Simulation summary

TaN in P-6m2, no. 187, cleavage along a (10-10) plane doped with Cr at Ta sites, WC-type structure, 2.95 Cr per nm² or 1 per 4 primitive cells of the plane, neutral cell, cut between atomic planes 1.70 Å apart, with N outermost on one side and Ta on the other by r2SCAN (remark: r2SCAN probably overstates the clean faces' magnetism) => traction at a rigid opening displacement of 2.2 Å 3.09 GPa